Crystal	Symmetry	Case	Functional	Remark	Result
MnS2	P-3m1	sheet, 1 layer	LDA	-	net magnetic moment μ 0.8 μB/atom
Mg$_2$Hf$_2$Pt$_3$ intermetallic	R3m	neutral Hf-on-Mg antisite (13-fold site), 28-atom supercell, elemental reference states	MS-B86bl	doubtful: it includes the strain energy of another functional's geometry	E$_f$ 0.5 eV
HgZnSSe	Cm	-	r2SCAN	-	computed energy gap between occupied and unoccupied states 0.163 eV
Ta$_{15}$Ru intermetallic	Pm-3m	neutral Ta vacancy (site 4 of 4), in the ruthenium-rich limit, using a cell of 32 atoms	r2SCAN	-	E$_f$ 3.2 eV
Sc$_6$NiZn$_5$ intermetallic	Cmmm	-	HSE06	-	average DOS within approximately ±0.4 eV of the Fermi level 0.503 states/eV per atom
Mg$_{12}$AuIn$_3$ intermetallic	P4/mmm	-	r2SCAN+SOC	-	average DOS within approximately ±0.4 eV of the Fermi level 0.400 states/eV per atom
cesium thallium titanium bromide (Cs$_2$TlTiBr$_6$)	I4/mmm	I substitutional on Br, 1-in-18 replacement	r2SCAN	-	computed energy gap between occupied and unoccupied states 0.000 eV
SnS2	I41/amd	Na substituting for Sn, 1 in 8	AM05	doubtful: the k-mesh, or the interpolation on it, may be too coarse	net magnetic moment of the simulation cell (spin only) 0.333 μ_B; highest spin moment of any atom 0.087 μ_B